Calculated properties

1. GdAl3 in R-3m: r2SCAN relative change in magnetic moment per unit volumetric strain, (dM/M)/(dV/V) 0.04, incompressibility K 72.1 GPa
2. V5Ru6As in Immm: r2SCAN relative change in magnetic moment per unit volumetric strain, (dM/M)/(dV/V) 5.06, incompressibility K 253 GPa